Task: estimate the PBEsol result for ZrHfBaCaO6 (Pm) (remark: doubtful: the cell and its end members may not have kept one structure).
Answer: energy relative to the composition-weighted average of CaBaHf2O6 and CaBaZr2O6 in their Amm2 forms 0.603 meV/atom